Simulation summary

Compound; Symmetry; Theory; Peak electromechanical coupling k² of the shear thickness mode [%]; Highest transverse thin-film piezoelectric coefficient e_31,f [C m⁻²]; Maximum piezoelectric energy-harvesting figure of merit (FOM) [GPa]
Cu2WTe4; P-42m; r2SCAN+rVV10 and r2SCAN; 0.6; 0.16; 0.31
Ba2TiSi2O8; P4bm; r²SCAN; 25.4; 1.09; 9.4
SnGeSi2; I-42d; r²SCAN; 0.0; 0.04; 0.01
CrMoO4; I41md; r2SCAN+U and HSE06; 1.8; 0.59; 2.2
AsCdInS; R3m, #160; r2SCAN+rVV10 and r2SCAN; 0.6; 0.14; 0.2
lisiguangite (BiCuPtS3); -; r²SCAN; 0.1; 0.19; 0.15
agmantinite (Ag2MnS4Sn); -; r2SCAN and PBEsol+U; 4.1; 0.39; 1.7
Mg3N4SnSr; Cm, #8; r²SCAN; 8.6; 1.10; 7.6